Calculated properties

## Ba₂Sr₂CaO₅ (Cm)
rigid-ion Morse (force field) results
Voigt–Reuss–Hill shear modulus: 37.50 GPa
Young's modulus E in the Hill approximation: 95.60 GPa
maximum phonon frequency at Γ (simulation cell): 438.2 cm^-1
ν (Hill average): 0.275
polycrystalline longitudinal sound velocity: 4.763 km/s
transverse elastic wave velocity in the polycrystal: 2.655 km/s

## chalcopyrite CdSnSb₂
PET-OMAD-S (machine-learned potential) results
remark: without LO-TO splitting
maximum zone-center phonon frequency (no LO-TO splitting): 178 cm^-1

## HfGeO₄ (I4̄m2)
M11 results
calculated minimum direct energy gap: 10.98 eV

## Cs₂AuI (R3m)
RS-DDH results
calculated minimum direct energy gap: 4.680 eV